First-principles data

We ran GGA-PBEsol on Mg₂Cd₄S₃Te₃ (space group P3m1) (on the lattice of Mg2Zn4S3Te3) and found that its mean NN distance is 2.483 Å and its average of the 4 shortest interatomic distances from the Cd site is 2.583 Å.
We ran LDA on Zn2AsBr (space group R3m) (+1.5% uniaxial strain along [11-20]) and found that its lowest q = 0 optical phonon frequency ν_opt (minus sign if imaginary) is 39.41 cm⁻¹.